Crystal  System  Theory  Remark  Co–H bond length [Å]  Minimum Co–Co bond length [Å]  Largest bond length d(Co–Co) [Å]
bare Co(0001)  surface Co atom (bonded to H and 9 Co; level with the adsorbate-free surface's top heavy atom; one of 3 alike) beside the adsorbed product of the step aniline → NHPh* + H* (aniline dissociates at a bond to H), coverage 1.19 per nm²  r2SCAN+rVV10  the product may have lower forms  1.74  2.39  2.50